{"compound": "O-precovered Ru(0001) (0.25 ML, hcp sites, 2×2)", "system": "surface Ru atom (bonded to O and 9 Ru, and to C of the adsorbate; 1.1 Å below the adsorbate-free surface's top heavy atom; one of 2 alike) beside reacted RuCpEt(CO)2 (split into C7H5O2Ru (on Ru) and C2H5 (on Ru)), surface concentration Γ = 0.99 nm⁻²", "method": "r²SCAN+rVV10", "remark": "other products may be lower", "d(Ru–O) [Å]": 2.04, "min. Ru-Ru bond distance [Å]": 2.54, "largest bonded Ru–Ru distance [Å]": 2.88, "length of the Ru-C bond to the adsorbed species [Å]": 2.16}